DFT results

GGA-PBEsol gives Ag$_{2}$I$_{4}$S [I4/m, tetragonal] a Debye temperature derived from elastic moduli of 124.4 K.
HSE gives ZrRuPdGa [I-4m2] a Debye temperature derived from elastic moduli of 359.2 K.
MACE-MPA-0 (machine-learned potential) gives AsIn$_{4}$NP$_{2}$ [Cm, monoclinic] a Debye temperature derived from elastic moduli of 259.0 K.
BLYP gives CaO$_{4}$Zn$_{3}$ [P-4m2, tetragonal] a Debye temperature derived from elastic moduli of 379.9 K.
GGA-PBEsol predicts that Zn3AsCl3 [Pm] has a Debye temperature derived from elastic moduli of 212.2 K.
GGA-PBEsol predicts that CuLaYZn [P4mm, tetragonal] has a Debye temperature derived from elastic moduli of 233.6 K.
GGA-PBEsol predicts that K$_{2}$RbS$_{6}$Sc$_{3}$ [Cm, monoclinic] has a Debye temperature derived from elastic moduli of 373.7 K.
MACE-MPA-0 (machine-learned potential) gives Ba$_{3}$OS$_{3}$SeSi [R3m, rhombohedral] a Debye temperature derived from elastic moduli of 224.2 K.